| compound | space group | case | functional | remark | result |
|---|---|---|---|---|---|
| LaYPS | R3m | (11-20) surface, 10.1 Å film | PBEsol | - | DOS near EF (about ±0.2 eV) 0.369 states/eV per atom |
| MgBi₂O₆ | P4₂/mnm | substitutional N impurity at the O site (NO) (site 1 of 2), 1 out of 24 | r²SCAN | - | substitution energy 4.32 eV |
| TiBiAl2O6 | R3 | - | PBEsol | - | DOS near EF (about ±0.4 eV) 0.377 states/eV per atom; spin polarization near EF 92.57 %; max. atomic spin moment ms 0.705 μB |
| (100)-oriented Pd₈Au₂Te surface | C2/m | 13.7 Å thick film | r2SCAN+SOC | doubtful: it includes the strain energy of another functional's geometry | γ_surf 1.63 J/m² |